DFT results

According to PBEsol on r²SCAN+rVV10 geometries, an Y_Zr + V_O complex at the (010)-plane 180° domain wall in Pca2₁ orthorhombic ZrO2 (tetragonal mode preserved across the wall, polar layers in registry, q = +1, defect pair at (0, 0, 0) and (-0.25, -0.25, 0.25) in the nonpolar parent cell, 3-fold coordinated O site, one pair per 54 Å² of wall) (remark: not checked against measurements; the wall slides freely from some places; uncorrected for its images' field, which can attract the wall) has a defect–wall interaction energy, with attraction counted as positive of 1.006 eV.